Ag_i point defect near the interface of a-Al₂O₃ on a-InGa₃Zn₂O₈, 1.5 Å into the amorphous InGa3Zn2O8 from interface 2, bonded to 4 O at charge +3, bonded to 3 O + 1 Zn at charge +1 by HSE (remark: one site in one model; the defect moves or rebonds away from this site; this method missed its lab check) -> isotropic Ag-107 hyperfine coupling of the atom with the most spin (charge state +2) 126.0 MHz